Simulation summary

[r2SCAN+SOC] K2ScRuO6 (Fm-3m), Ca replacing Sc (CaSc), sublattice concentration 1/4: density of states within about 0.4 eV of the Fermi level = 0.369 states/eV per atom
[WC] (010) ordered Mg0.5Cd0.5S surface (Pmmn), 15.9 Å thick: electron affinity = 3.99 eV
[PET-OMat-S (machine-learned potential)] BeCd4Te5 (I-4), As replacing Te (AsTe) (next to 4 Cd), sublattice concentration 1/20: substitution energy = 0.95 eV
[HSE06 hybrid DFT] (10-11) Sn4SbP2 surface (R-3m), 10.5 Å thick: density of states within about 0.2 eV of the Fermi level = 0.301 states/eV per atom
[SG4] Nb4V2CN5 (P3m1): density of states within about 0.4 eV of the Fermi level = 0.364 states/eV per atom
[r2SCAN meta-GGA] SrPdIn3Ga (Cm): volume = 23.4 Å³ per atom
[MACE-MPA-0 (machine-learned potential)] Y5TaNbO12 (C2): volume = 13.7 Å³ per atom
[r2SCAN+D3(BJ)-ATM] La2YLuO6 (R3), neutral Lu self-interstitial (Lu(i)), 30-site supercell, all Δμ = 0 relative to the elemental phases (remark: doubtful: the cell, or its vacuum, may be too small for this result): defect formation energy = 3.39 eV